Simulation summary

TM run on A15 AuTa3, biaxial ε_∥ = -1%, (001) plane finished: average DOS within approximately ±0.2 eV of the Fermi level = 1.457 states/eV per atom, E_strain = 5.267 meV/atom, mean in-plane stress (negative in compression) = -4.904 GPa
HSE06 run on Ir4Mg3Zr (space group P4/mmm, tetragonal) finished: average DOS within approximately ±0.2 eV of the Fermi level = 0.255 states/eV per atom
r2SCAN+rVV10 run on AgCuIn2Ni2 (space group P3m1, trigonal), biaxial ε_∥ = -3%, (11-20) plane finished: average DOS within approximately ±0.2 eV of the Fermi level = 0.441 states/eV per atom, mean in-plane stress (negative in compression) = -7.407 GPa
WC run on S2Ti (space group I4_1/amd, tetragonal) finished: average DOS within approximately ±0.2 eV of the Fermi level = 0.170 states/eV per atom
rSCAN run on CaHfIr (space group P4/nmm, tetragonal) finished: average DOS within approximately ±0.2 eV of the Fermi level = 1.022 states/eV per atom
rev-vdW-DF2 run on CdPbSb4Sn2 (space group I-4, tetragonal), biaxial ε_∥ = +0.8%, (001) plane finished: average DOS within approximately ±0.2 eV of the Fermi level = 0.399 states/eV per atom
HSE06 run on La2Cu2Sn (space group Cmmm) finished: average DOS within approximately ±0.2 eV of the Fermi level = 0.647 states/eV per atom
LDA run on In6Ir (space group P4/mmm, tetragonal), biaxial ε_∥ = +3%, (110) plane finished: average DOS within approximately ±0.2 eV of the Fermi level = 0.485 states/eV per atom
LDA run on RhNi4Al5 (space group P4/mmm) finished: average DOS within approximately ±0.2 eV of the Fermi level = 0.382 states/eV per atom
LDA run on MgFePt2 (space group P4/mmm), -0.5% biaxial strain in the (001) plane finished: average DOS within approximately ±0.2 eV of the Fermi level = 0.532 states/eV per atom, avg. Fermi velocity v_F = 4.970 10⁵ m/s, spin polarization near the Fermi level = -40.60 %, maximum atom-resolved spin moment = 2.939 Bohr magnetons
HSE06 run on BMo (space group I4_1/amd, tetragonal), biaxial ε_∥ = +1.6%, (100) plane finished: average DOS within approximately ±0.2 eV of the Fermi level = 0.265 states/eV per atom, E_strain = 10.99 meV/atom, mean in-plane stress (negative in compression) = 10.62 GPa
AM05 run on Cu (space group Fm-3m) finished: average DOS within approximately ±0.2 eV of the Fermi level = 0.295 states/eV per atom, avg. Fermi velocity v_F = 10.99 10⁵ m/s, ħω_p (directional average) = 9.129 eV, orientationally averaged ρλ figure of merit = 6.527 10⁻¹⁶ Ω m²; vs measured: plasma energy = 9.3 eV (optical constants)